* cubic PbPtTi$_{6}$ (F4$_{1}$32, No. 210): DFT (r2SCAN) energy of formation -0.45 eV/atom
* tetragonal BiNdOS$_{2}$ (P4/nmm, No. 129): HSE06+D3 (remark: 4f levels left out) calculated band gap 1.11 eV
* tetragonal GeN$_{4}$SiZn$_{2}$(112) surface (I$\bar{4}$, No. 82): DFT (r2SCAN) (remark: may be polar) surface energy 2.71 J/m2
* LiCu3S8 (R-3): DFT (r2SCAN) net moment 0.00 μB/atom